Simulation summary

harmonic transition-state theory on rev-vdW-DF2 gives CH3CH2I* → CH2CH2I* + H* on Ru(0001) precovered with 4.9 I/nm² (cell cross-section 1.02 nm^2) (remark: this method missed its lab check on clean surfaces' barriers; an adsorbed state may be short-lived) a log10 of the site-normalized backward rate constant in s⁻¹ at unit coverages, 300 °C of 8.1.